DFT results

formula  space group  method  result
As1 Li1 S3 Sr1  #14  r2SCAN meta-GGA  nearest neighbours (As–S) 2.25 Å; nearest neighbours (Li–S) 2.50 Å; nearest neighbours (Sr–S) 2.97 Å
Au10 Ba1 La1  #47  r2SCAN meta-GGA  nearest neighbours (Au–Au) 2.80 Å; nearest neighbours (La–Au) 3.21 Å; nearest neighbours (Ba–Au) 3.34 Å
F1 O17 Pr5 Se3 Si2  #2  r2SCAN meta-GGA  nearest neighbours (Si–O) 1.62 Å; nearest neighbours (Se–O) 1.67 Å; nearest neighbours (Pr–F) 2.33 Å; nearest neighbours (Pr–O) 2.36 Å
F7 Fr3 Hg2  #139  r2SCAN meta-GGA  nearest neighbours (Hg–F) 2.25 Å; nearest neighbours (Fr–F) 3.06 Å
LaMg4Cu  P-62m  r2SCAN meta-GGA  nearest neighbours (Mg–Cu) 2.59 Å; nearest neighbours (La–Cu) 3.12 Å
C18H34N4NiO14  #2  r2SCAN+rVV10  nearest neighbours (H–O) 0.98 Å; nearest neighbours (N–H) 1.03 Å; nearest neighbours (H–C) 1.08 Å; nearest neighbours (C–O) 1.26 Å; nearest neighbours (N–C) 1.33 Å; nearest neighbours (C–C) 1.36 Å
Bi1 O6 Os2  #15  r2SCAN meta-GGA  nearest neighbours (Os–O) 1.93 Å; nearest neighbours (Bi–O) 2.15 Å
Hf2 N2 Se1  #71  r2SCAN meta-GGA  nearest neighbours (Hf–N) 2.13 Å; nearest neighbours (Hf–Se) 2.77 Å
Br8 Hg2 Pt1 Rb2  #12  r2SCAN+rVV10  nearest neighbours (Pt–Br) 2.44 Å; nearest neighbours (Hg–Br) 2.48 Å; nearest neighbours (Rb–Br) 3.47 Å
Fe3 Mo1  #123  r2SCAN meta-GGA  nearest neighbours (Fe–Fe) 2.48 Å; nearest neighbours (Mo–Fe) 2.60 Å
TiAl3-type Pd3Tl  -  r2SCAN meta-GGA  nearest neighbours (Pd–Pd) 2.82 Å; nearest neighbours (Pd–Tl) 2.82 Å
Ca3GaP  Pnma  r2SCAN+rVV10  nearest neighbours (Ca–P) 2.87 Å; nearest neighbours (Ca–Ga) 3.03 Å
diindium trisulfide  #148  r2SCAN meta-GGA  nearest neighbours (In–S) 2.58 Å
Br3 Cu3 P4 S3  #62  r2SCAN meta-GGA  nearest neighbours (P–S) 2.09 Å; nearest neighbours (Cu–P) 2.15 Å; nearest neighbours (Cu–Br) 2.44 Å
Ba3 Cr2 H12  #164  r2SCAN meta-GGA  nearest neighbours (Cr–H) 1.72 Å; nearest neighbours (Ba–H) 2.68 Å
La1 Na2 Te4 Tm1  #10  r2SCAN+rVV10  nearest neighbours (Tm–Te) 3.06 Å; nearest neighbours (Na–Te) 3.17 Å; nearest neighbours (La–Te) 3.19 Å
Tl2Cu3RhF12  C2/m  r2SCAN meta-GGA  nearest neighbours (Cu–F) 1.89 Å; nearest neighbours (Rh–F) 1.93 Å; nearest neighbours (Tl–F) 2.87 Å
Fe1 La2 Mn1 O6  #12  r2SCAN+U  nearest neighbours (Mn–O) 1.94 Å; nearest neighbours (Fe–O) 1.98 Å; nearest neighbours (La–O) 2.35 Å
Al2 Mg1 Ni3  #123  r2SCAN meta-GGA  nearest neighbours (Ni–Al) 2.43 Å; nearest neighbours (Mg–Ni) 2.69 Å
B12 Cl1 H12 Tl3  #166  r2SCAN meta-GGA  nearest neighbours (B–H) 1.19 Å; nearest neighbours (Tl–H) 2.88 Å; nearest neighbours (H–Cl) 3.19 Å
Cl2 K5 Nb1 O4  #38  r2SCAN meta-GGA  nearest neighbours (Nb–O) 1.86 Å; nearest neighbours (K–O) 2.67 Å; nearest neighbours (K–Cl) 3.00 Å
C8H12N2O3  #4  r2SCAN+rVV10  nearest neighbours (H–O) 0.98 Å; nearest neighbours (H–N) 1.02 Å; nearest neighbours (C–H) 1.09 Å; nearest neighbours (C–O) 1.24 Å; nearest neighbours (C–N) 1.33 Å
Gd2Co7-type Th2Co7  -  r2SCAN meta-GGA  nearest neighbours (Co–Co) 2.41 Å; nearest neighbours (Th–Co) 2.84 Å
LiZnPSe4  I-4  r2SCAN+rVV10  nearest neighbours (P–Se) 2.22 Å; nearest neighbours (Zn–Se) 2.44 Å; nearest neighbours (Li–Se) 2.53 Å
PbAuCl6  C2/m  r2SCAN+rVV10  nearest neighbours (Au–Cl) 2.30 Å; nearest neighbours (Pb–Cl) 2.59 Å
K6 O9 S2  #225  r2SCAN meta-GGA  nearest neighbours (S–O) 1.49 Å; nearest neighbours (K–O) 2.56 Å
K3CaPu2O9  P-3m1  r2SCAN meta-GGA  nearest neighbours (Pu–O) 1.95 Å; nearest neighbours (Ca–O) 2.31 Å; nearest neighbours (K–O) 2.99 Å
Li2 Mn1 O6 W1  #146  r2SCAN+U  nearest neighbours (Mn–O) 1.85 Å; nearest neighbours (W–O) 1.87 Å; nearest neighbours (Li–O) 1.98 Å
Hf2Ga2Al3  C2/m  r2SCAN meta-GGA  nearest neighbours (Ga–Ga) 2.42 Å; nearest neighbours (Ga–Al) 2.56 Å; nearest neighbours (Hf–Ga) 2.74 Å
Ca2PdPt3As4  P-4m2  r2SCAN meta-GGA  nearest neighbours (Pt–As) 2.43 Å; nearest neighbours (Pd–As) 2.57 Å; nearest neighbours (Ca–As) 3.30 Å
Au1 Ca2 P1  #160  r2SCAN+rVV10  nearest neighbours (Ca–P) 2.81 Å; nearest neighbours (Ca–Au) 3.15 Å
Ti2VAl  Fm-3m  r2SCAN meta-GGA  nearest neighbours (Ti–Al) 2.75 Å; nearest neighbours (Ti–V) 2.75 Å